Pt at a substitutional site in diamond (carbon) (charge +1, spin 1/2, about C3v symmetry, nucleus: C with 4 C at 1.52 to 1.55 Å, 5.45 Å from the atom with the most spin, mean of 3 alike) was studied in PBEsol on HSE06 geometries, where its isotropic ¹³C hyperfine coupling a equals 11.2 MHz, its axial ¹³C hyperfine coupling b (A∥ = a + 2b) equals 1.36 MHz and its net spin on the atom (in its Voronoi cell) equals 0.010 electrons.